Simulation summary

formula	symmetry	case	theory	density of broken bonds [per nm²]	longitudinal elastic stiffness along the plane's normal [GPa]
Hf	P63/mmc	cleavage on the (0001) plane, cut between atomic planes 2.52 Å apart	r2SCAN	34.0	206
beryllium selenide	F$\bar{4}$3m	cleavage on the (111) plane, interlayer spacing 2.24 Å at the cut, Be termination on one face and Se on the other	r2SCAN	8.6	174